Simulation summary

Compound; Space group; Theory; Bulk modulus B_0 [GPa]
PdCaP; P-6m2; r2SCAN meta-GGA; 87
Pd5RhBa8; I-4; r2SCAN meta-GGA; 28